DFT results

Formula, Space group, System, measured, Method, Remark, Result
half-Heusler LiGaSn, F-43m, interstitial H, -, DFT (r2SCAN), in a cell of 12 atoms, binding energy of one added H atom -1.27 eV; volume that one added H atom takes up 8.0 Å³
CdAgBa3S3F3, C222, -, -, G₀W₀@r2SCAN (with r2SCAN's spin-orbit coupling added), -, calculated least direct gap by G0W0 with spin-orbit coupling 3.55 eV; calculated excess of the least direct gap over the band gap by G0W0 with spin-orbit coupling 0.00 eV
Cu2La2BaO7(101) surface, I4/mmm, -, -, DFT (r2SCAN), -, ionization energy 3.6 eV
Mg8Sc24B32F3, P3m1, -, -, DFT (r2SCAN), the magnetic order is undecided, net moment 0.0 μB/atom
cadmium thiogermanate, Cc, -, "band gap 2.49 eV (single crystal, direct, photocurrent quantum yield spectra)", hybrid DFT (HSE06), -, calculated band gap 2.5 eV
NaPtGa2, R-3m, (0001) surface, -, DFT (r2SCAN), -, work function 1.8 eV
Bi3AgY5, P63/mcm, "neutral Bi monovacancy (VBi), Bi-rich limit", -, DFT (r2SCAN), -, defect formation energy 3.6 eV
LaScB2O6, P21/m, -, -, DFT (r2SCAN), -, energy of formation -3.3 eV/atom
Nb7Ba2O6N4, I4/mmm, -, -, DFT (r2SCAN), -, shear modulus 76 GPa; Young's modulus 201 GPa
W12Y11LiO48, Cm, -, -, r2SCAN+U, the magnetic order is undecided, net moment 0.1 μB/atom
Sn4TiO10, P-1, -, -, DFT (r2SCAN), -, bulk modulus 212 GPa
Cs2Ni5Co2O6(AsO4)2, P-1, -, -, r2SCAN+U+rVV10, -, shear modulus 39 GPa; Young's modulus 101 GPa